Calculated properties

Crystal	Symmetry	System	Theory	Quadrupole coupling eQVzz/h of ¹¹⁵In [MHz]	Net spin on the atom (in its Voronoi cell) [electrons]
bixbyite In2O3	Ia-3	Al on In's site next to Al on In's site, charge +1, spin 1/2, on the In site with 6 O at a mean 2.18 Å and the In site with 6 O at a mean 2.19 Å, about C1 symmetry, nucleus: In with 6 O at 2.13 to 2.25 Å, 3.88 Å from the atom with the most spin	r²SCAN on HSE06 geometries	-88.7	0.000